Computed values

Crystal  Space group  System  Functional  Result
Ca₃Bi₂Te₆  R-3m, #166  -  HSE06+D3  four-phonon scattering fraction for heat-carrying phonons at room temperature (BTE, HSE06) 9.1 %; Λ at κ_cum/κL = 0.5 (HSE06 phonon BTE, 300 K) 24.8 nm; average lattice thermal conductivity without isotope scattering at room temperature from the Boltzmann transport equation using HSE06 2.58 W/(m·K)
BiSbSeBr  R-3m  -  HSE06+D3  four-phonon scattering fraction for heat-carrying phonons at room temperature (BTE, HSE06) 13.2 %; Λ at κ_cum/κL = 0.5 (HSE06 phonon BTE, 300 K) 15.7 nm
TiV₂O₄  Imma, #74  temperature: 300, grain: 50  HSE06  four-phonon scattering fraction for heat-carrying phonons at room temperature (BTE, HSE06) 13.2 %; Λ at κ_cum/κL = 0.5 (HSE06 phonon BTE, 300 K) 33.1 nm; fraction of bulk lattice thermal conductivity retained at a grain size of 50 nm at room temperature (HSE06) 55 %
MnPt₂Se₆  C2/m, #12  temperature: 300  HSE06  four-phonon scattering fraction for heat-carrying phonons at room temperature (BTE, HSE06) 11.9 %; Λ at κ_cum/κL = 0.5 (HSE06 phonon BTE, 300 K) 34.9 nm
VOCl  Pmmn, #59  temperature: 300  HSE06+D3  four-phonon scattering fraction for heat-carrying phonons at room temperature (BTE, HSE06) 17.4 %; Λ at κ_cum/κL = 0.5 (HSE06 phonon BTE, 300 K) 46.9 nm
FeCrWO₆  P4₂nm, #102  temperature: 300  HSE06  four-phonon scattering fraction for heat-carrying phonons at room temperature (BTE, HSE06) 8.8 %; Λ at κ_cum/κL = 0.5 (HSE06 phonon BTE, 300 K) 60.3 nm
CrNbO₄  C2/m, #12  temperature: 300  HSE06  four-phonon scattering fraction for heat-carrying phonons at room temperature (BTE, HSE06) 10.3 %; Λ at κ_cum/κL = 0.5 (HSE06 phonon BTE, 300 K) 57.2 nm
CaTa₄VO₁₂  P1, #1  temperature: 300  HSE06  four-phonon scattering fraction for heat-carrying phonons at room temperature (BTE, HSE06) 13.3 %; Λ at κ_cum/κL = 0.5 (HSE06 phonon BTE, 300 K) 18.6 nm